Computed values

Compound, Case, Theory, Remark, Titanium 2p3/2 core-electron binding energy shift (ΔCEBE) from the same level in the substrate [eV], Initial-state contribution to the Ti 2p3/2 core-level shift relative to the substrate peak [eV], Final-state (screening) contribution to the Ti 2p3/2 binding energy shift from the substrate line [eV]
"TiN(111) slab capped by a complete O plane in place of the next N plane, with one O–H bond per three capping O atoms", "surface Ti atom (bonded to 2 O and 3 N, and to N of the adsorbate; 1.1 Å below the adsorbate-free surface's top heavy atom; one of 2 alike) beside intact adsorbed NO, coverage 1.08 per nm²", r2SCAN ΔSCF on r2SCAN+rVV10 geometries, "its lab check passed, but had no case like this; an idealized termination; a bond of the surface opens", 0.39, 0.33, 0.06
bare C54-TiSi2(001), "surface Ti atom (bonded to 8 Si, and to Cl of the adsorbate; level with the adsorbate-free surface's top heavy atom; one of 2 alike) beside reacted TiCl4 (split into Cl3Ti (on Si and Ti) and Cl (on Ti)), coverage 0.64 per nm²", r2SCAN ΔSCF on r2SCAN+rVV10 geometries, "its lab check passed, but had no case like this; the thin slab distorts; the surface is metastable, as it has a lower form; other products may be lower", 0.72, 1.16, -0.44